Computed values

1. Σ53 (6-41)[11-2] symmetric tilt grain boundary in fcc Rh: r2SCAN distance from the centre of the largest interstitial void to the nearest atomic nucleus 2.06 Å
2. amorphous Al$_2$O$_3$ surface with an OH density of 7.2 nm⁻², reaction APTES → C9H22NO3Si* + H* (by N-H scission; APTES = (3-aminopropyl)triethoxysilane), 1.11 nm² surface unit cell: r2SCAN+rVV10 (remark: this method missed its lab check on barriers; crowded by its periodic images; one patch of a glass that a learned potential made; the slab has a lower form) activation barrier from the adsorbed state 1.57 eV, apparent barrier (transition state vs. separated reactants) -0.75 eV
3. Lu,Nb-codoped polar orthorhombic Hf$_{0.5}$Zr$_{0.5}$O$_2$ (Pca2₁) with 12.5% Lu and 12.5% Nb on the cation sites, 0 GPa, Hf$_{12}$Zr$_{12}$Lu$_4$Nb$_4$O$_{64}$ quasirandom supercell, single configuration, single domain, 1-axis on the long axis, 3-axis on the polarization vector as defined from cubic fluorite: LDA (remark: not checked against measurements) elastic constant C$_{11}$ 391 GPa, elastic constant C$_{22}$ 389 GPa, elastic constant C$_{33}$ 368 GPa, elastic constant C$_{23}$ 131 GPa, elastic constant C$_{13}$ 123 GPa, elastic constant C$_{12}$ 159 GPa
4. bare (010) face of beta-phase Ga$_2$O$_3$, reaction Ga* + 3 H(Me2amd)(g) → Ga vacancy holding 3 H + Ga(Me2amd)3(g) (Me2amd = N,N'-dimethylacetamidinate) at a top Ga atom (originally bonded to 3 O), surface unit cell of 1.37 nm²: rev-vdW-DF2//r2SCAN+rVV10 (remark: r2SCAN+rVV10 missed its lab check on which materials etch; the surface is metastable, as it has a lower form) ΔE$_{rxn}$ per atom removed (overall reaction) -2.50 eV
5. o-HfO$_2$:Zr (Pca2₁, 50% of cations) with the dopants filling successive neighbouring cation planes stacked along [100], zero stress, Hf$_{16}$Zr$_{16}$O$_{64}$ supercell, homogeneous switching with the polar and spacer layers exchanging roles: r2SCAN+rVV10 average displacement of the anions with respect to the cations 0.575 Å, average effective charge carried by an anion during switching -1.96 e
6. amorphous InGaZnO4, In atom (bonded to 6 O; 3.21 Å from the defect) at interstitial H (charge -1; as a hydroxyl; nearest metals Ga at 2.2 Å, Zn at 2.4 Å, Ga at 2.4 Å, In at 2.9 Å and Ga at 3.0 Å): r2SCAN (remark: not checked against measurements; a learned potential made the glass; metals trap two of the electrons, and in HSE06 such forms are almost never as stable as charge +1; includes a lasting rearrangement of the glass; without the cell's charged background, about 0.2 eV higher per unit of positive charge; with the core hole its sign may differ) initial-state indium 1s core-electron binding energy minus its mean value in the film without defects 0.04 eV, defect-induced initial-state shift in the In 1s binding energy of the same atom -0.10 eV
7. GeBr$_3$⁻ + Cl dissociation channel of electron attachment to an isolated GeClBr$_3$ molecule: ωB97M-V//ωB97X-D3(BJ) (remark: not checked against measurements) thermodynamic energy threshold E$_{thr}$ at 0 K -0.23 eV
8. freestanding HfO$_2$ membrane with (101) faces and 8 cation layers, derived from the polar oIII polymorph (Pca2_1), polar axis: c, cell: 1x2 (73 Å²), adsorbates: OH⁻ (positive face) and H⁺ (negative face), pairs per cell: 3: r2SCAN+rVV10 (remark: not checked against measurements) out-of-plane distance between metal-ion layers 1 and 2, numbered from the positively poled face 1.723 Å, out-of-plane distance between metal-ion layers 2 and 3, numbered from the positively poled face 1.759 Å, out-of-plane distance between metal-ion layers 3 and 4, numbered from the positively poled face 1.799 Å, out-of-plane distance between metal-ion layers 4 and 5, numbered from the positively poled face 1.814 Å, out-of-plane distance between metal-ion layers 5 and 6, numbered from the positively poled face 1.793 Å, out-of-plane distance between metal-ion layers 6 and 7, numbered from the positively poled face 1.852 Å
9. β-Si3N4(0001) with 6.0 NH2 and 6.0 NH per nm², etch step (*N)2(*NH)GeF + HCl(g) → (*N)2GeClF···*NH2 (HCl adding across the Ge-N back bond (to *NH); Ge in place of the reacting Si atom), 1.50 nm² cell: r2SCAN+rVV10 slab HOMO energy vs. vacuum before the reaction step -4.49 eV, lowest unoccupied level of the slab relative to the vacuum level before reaction -0.59 eV, change in surface-normal dipole per cell with products adsorbed vs. the pre-reaction surface (outward positive) -0.36 e Å
10. the gas-phase dissociative ionization e⁻ + NbOBr3 → NbBr3⁺ + O + 2 e⁻: PBE0-D3(BJ)//ωB97X-D3(BJ) (remark: not checked against measurements) thermodynamic energy threshold E$_{thr}$ at 0 K 15.02 eV
11. *SiHCH3 → *SiCH3 + *H on CoSi2(111) (Si-terminated): RPBE//rev-vdW-DF2 (remark: the barrier may be too low, as DFT didn't follow the whole path) energy barrier for the surface reaction from the adsorbed initial state 0.81 eV
12. amorphous oxide with a metal composition of In:Ga:Zn = 2:1:1, O atom (bonded to 1 In, 2 Ga and 1 Zn; 2.40 Å from the defect) at an O vacancy (charge 0; the missing O was bonded to 2 Ga and 1 Zn; nearest metals Ga at 1.4 Å, Ga at 1.5 Å, Zn at 2.1 Å, Ga at 2.8 Å and Ga at 3.7 Å): r2SCAN (remark: not checked against measurements; a learned potential made the glass; with the core hole its sign may differ) initial-state oxygen 1s core-electron binding energy minus its mean value in the film without defects 0.41 eV, defect-induced initial-state shift in the O 1s binding energy of the same atom 0.06 eV